Calculated properties

Calculations on the reaction Ir(CH2CHCH2)* + O* → Ir(CH2CHCH)* + OH* on Ir(100) with rev-vdW-DF2 (remark: this method missed its lab check) yield an Ea relative to separately adsorbed reactants of 0.77 eV.
With r2SCAN+rVV10//rev-vdW-DF2, we obtain for the reaction Rh(Me-amd)(CO)2* + O* → Rh(CO)2* + CH3NC(CH3)(O)NCH3* on Rh(111) precovered with 10.2 O per nm² (1.57 nm² cell, Me-amd: N,N'-dimethylacetamidinate) (remark: the same calculation in rev-vdW-DF2 missed its lab check on clean surfaces' barriers; the barrier may be too high, as the path starts above the reactants' lowest state; DFT didn't follow the whole path; the slab's lower magnetic state isn't used) an Ea relative to separately adsorbed reactants of 5.11 eV.